DFT results

Calculations on a surface Pt atom (bonded to 9 Pt, and to Mo of the adsorbate; 0.1 Å below the adsorbate-free surface's top heavy atom) beside the adsorbed product of the step Mo(CO)6 → Mo(CO)5* + CO* on adsorbate-free Pt (111) facet (coverage 0.94 per nm²) with r²SCAN ΔSCF on r²SCAN+rVV10 geometries (remark: its lab check passed, but had no case like this; the program warned about the relaxation's electronic state; the product may have lower forms) yield a core-level Pt 4f7/2 binding energy (from the Fermi level, calibrated to one measured line) of 71.27 eV, a core-level Pt 4f7/2 binding-energy shift (relative to the substrate's own line) of 0.21 eV, an initial-state part of the Pt 4f7/2 shift (relative to the substrate's own line) of 0.03 eV and a final-state (screening) part of the Pt 4f7/2 shift (relative to the substrate's own line) of 0.18 eV.